Computed values

PBE+SOC run on SrBiSi2 (P4/mmm), at 0.5 GPa (remark: doubtful) finished: mean Fermi speed = 5.223 10⁵ m/s
WC run on CuPTe2 (R-3m, No. 166) (remark: doubtful) finished: mean Fermi speed = 8.893 10⁵ m/s
DFT (r2SCAN) run on TiMoN2 (P-3m1, No. 164) (remark: doubtful) finished: mean Fermi speed = 3.630 10⁵ m/s
DFT-LDA run on SiSn (P63/mmc) finished: mean Fermi speed = 10.46 10⁵ m/s, arithmetic mean of the Voigt and Reuss shear moduli = 25.05 GPa, E_VRH = 67.40 GPa, energy per atom referenced to the Pmma structure = 180.9 meV atom⁻¹, Voigt-Reuss-Hill Poisson ratio ν_VRH = 0.345, vL (polycrystal) = 4.330 km s⁻¹